Simulation summary

At the LDA on r²SCAN+rVV10 geometries level, a freestanding ZrO2 membrane with (001) faces and 6 cation layers, derived from the monoclinic P21/c polymorph (2×1 cell, bare, 1 Sn_Zr per 54 Å² cell, dopants in the middle layers) (remark: not checked against measurements) shows a solution energy (taking up rutile SnO2 and giving off monoclinic ZrO2) of 0.341 eV per Sn and a magnitude of the change on doping in the vacuum-level step of 0.19 eV.